Task: estimate the r2SCAN+rVV10 result for Sr4As2O in I4/mmm.
Answer: bulk elastic modulus 53 GPa